Simulation summary

According to WC, a sheet of HfNbSe₄ (+0.5% uniaxial strain in its plane, at right angles to a shortest lattice vector) (remark: doubtful) has a density of states within about 0.2 eV of the Fermi level of 0.435 states/eV per atom.
According to PBEsol, Ge₅Si (space group #156) (remark: without LO-TO splitting) has a top optical phonon of 392 cm⁻¹.
According to PBEsol, LiAgTa₂O₆ (space group #155) (-1.5% biaxial strain in the (0001) plane) has an energy relative to the unstrained cell of 4.472 meV/atom and a mean in-plane stress, positive in tension of -4.013 GPa.
According to PBE, hcp Hf (-0.75% biaxial strain in the (10-10) plane) has a lowest optical phonon at the zone centre (negative if imaginary) of 75.22 cm⁻¹.
At the PBEsol level, ordered W₀.₈₇₅Mo₀.₁₂₅ (space group #12) (+1.2% biaxial strain in the (001) plane) shows a volume of 15.9 Å³ per atom.
At the PBE level, TaNbVN₃ (space group #156) (+3.6% biaxial strain in the (0001) plane, other dimensions held) (remark: doubtful) shows a density of states within about 0.2 eV of the Fermi level of 0.156 states/eV per atom.
According to rev-vdW-DF2, Ga₂NP (space group #164) has a density of states within about 0.2 eV of the Fermi level of 0.336 states/eV per atom and a mean Fermi velocity of 8.806 10⁵ m/s.
According to PBEsol, NiW (space group #123) (on the lattice of NiFe) has a density of states within about 0.2 eV of the Fermi level of 0.811 states/eV per atom, a mean Fermi velocity of 4.960 10⁵ m/s, a shear modulus (Hill average) of 182.6 GPa, a Young's modulus (Hill average) of 497.3 GPa, an elastic constant C11 of 1032 GPa and an elastic constant C12 of 281.3 GPa.
According to vdW-DF-cx, MnFeNi (space group #44) (+2.4% biaxial strain in the (001) plane) (remark: doubtful) has a mean Fermi velocity of 2.217 10⁵ m/s.
According to PBEsol+D3(BJ), Na₂S (space group #194) (at 2 GPa) has a mean electron mass of 0.24 electron masses.
According to PBEsol, Cs₂AuCuO₂ (space group #12) has a bulk modulus of 20 GPa.
According to WC, ordered Ta₀.₂₅Nb₀.₇₅O₂ (space group #47) has a density of states within about 0.4 eV of the Fermi level of 0.465 states/eV per atom.
According to PBEsol, FeCo6 (space group R-3m) (+0.75% biaxial strain in the (0001) plane) has a strain normal to the (0001) plane of -0.417 %.
According to PBEsol, marcasite RuP₂ (+1.5% biaxial strain in the (100) plane) (remark: without LO-TO splitting) has a top optical phonon of 496 cm⁻¹.
According to PBEsol, ScInN2 (space group R-3m) has a volume of 12.0 Å³ per atom.
At the PBEsol level, β-MoB (space group #63) shows a density of states within about 0.2 eV of the Fermi level of 0.445 states/eV per atom and a mean Fermi velocity of 5.864 10⁵ m/s.
At the PBE level, ScTaO4 (space group P21/c) (-2.4% biaxial strain in the (001) plane) (remark: doubtful) shows a hole mass (harmonic mean over directions) of 2.810 m_e.
At the MACE-MPA-0 (machine-learned potential) level, Pd4Ag5Sn3 (space group P3m1) shows an elastic constant C11 of 141.8 GPa, an elastic constant C12 of 81.40 GPa, an elastic constant C13 of 61.65 GPa, an elastic constant C33 of 131.3 GPa and an elastic constant C44 of 14.52 GPa.
At the r2SCAN level, Cu₂MnNiF₇ (space group #74) shows a computed gap between filled and empty bands at the mesh's k-points, which can be wider than the band gap (0 if under 0.1 eV) of 0.00 eV.
At the LDA (VWN) level, SnSi3Ge4 (space group P-43m) (+2% biaxial strain in the (001) plane) (remark: doubtful: the gap is so narrow that the bands may be crossed or inverted) shows a computed band gap of 0.02 eV.
According to WC, TaRh₃ (space group #221) (on the lattice of TaCo3) has a density of states within about 0.2 eV of the Fermi level of 0.399 states/eV per atom and a mean Fermi velocity of 6.790 10⁵ m/s.
At the GFN1-xTB (tight binding) level, In4GaAlN6 (space group P3m1) shows a bulk modulus of 83 GPa.
According to PBE, MgZrO₃ (space group #8) has a volume of 12.3 Å³ per atom.
At the SevenNet-0 (machine-learned potential) level, BaSr₂Nb₃O₉ (space group #164) shows a shear modulus (Hill average) of 70.23 GPa, a Young's modulus (Hill average) of 185.3 GPa, an elastic constant C11 of 261.1 GPa, an elastic constant C12 of 118.8 GPa, an elastic constant C13 of 133.3 GPa and an elastic constant C33 of 242.6 GPa.
According to TPSS, MoSnS₃Se (space group #156) has a density of states within about 0.4 eV of the Fermi level of 0.169 states/eV per atom.
According to PBEsol, YVTe₄ (space group #187) (at 1.5 GPa) has a density of states within about 0.2 eV of the Fermi level of 0.559 states/eV per atom, a spin polarisation near the Fermi level of 4.20 % and a largest spin moment on one atom of 1.175 μB.
At the r2SCAN+D3(BJ) level, Se (space group #221) (remark: doubtful: it includes the strain energy of another functional's geometry) shows an energy relative to the P3121 structure of 191.4 meV/atom.
According to PBE, La2Ni8AlGa (space group P-6m2) (+6.75% shear strain between [1-100] and [0001]) has a computed band gap of 0.00 eV.
According to r2SCAN, β-NiZn (space group #221) (-2.4% uniaxial strain along [001]) (remark: without LO-TO splitting) has a top optical phonon of 251 cm⁻¹.
According to PBE0@PBE, rutile HfO2 (space group P42/mnm) has a computed band gap of 6.50 eV. In the lab, HfO2 (monoclinic, P21/c) shows a band gap of 6.0 eV (approximate).
According to GFN1-xTB (tight binding), ordered WS₁.₂₅Se₀.₇₅ (space group #156) (-1% biaxial strain in the (0001) plane) has a mean electron mass of 0.78 electron masses.
At the PBEsol level, ordered Sc₀.₇₅Al₀.₂₅N (space group #166) (+0.75% biaxial strain in the (10-10) plane) shows a lattice constant c of 30.39 Å, a density of 4.286 g/cm³, a mean distance to the nearest neighbour of 2.169 Å, a shortest distance from Al to its first shell of neighbours of 2.101 Å, a longest distance from Al to its first shell of neighbours of 2.131 Å and a strain normal to the (10-10) plane of -0.378 %.